Simulation summary

[r²SCAN+rVV10] bare monoclinic ZrO2(001), Si atom (in C3H9Si; bonded to 3 C, and to O of the surface) of reacted SiMe3Cl (split into C3H9Si (on O) and Cl (on Zr)), coverage 0.93 per nm² (remark: the surface is metastable, as it has a lower form; other products may be lower): length of the shortest silicon–carbon bond = 1.86 angstrom, d_max(Si–C) = 1.87 angstrom, adsorbate–surface Si–O bond length = 1.69 angstrom, vertical distance above the highest heavy atom of the adsorbate-free surface = 1.8 angstrom